Within r2SCAN+rVV10, tetragonal Bi₄SnSr₂ (space group I4/mmm, #139) is found to have a DOS at EF with SOC of 0.48 per eV per atom.
Within r²SCAN, Ba2AgAu4In3 (space group P-4m2) is found to have a DOS at EF with SOC of 0.50 per eV per atom.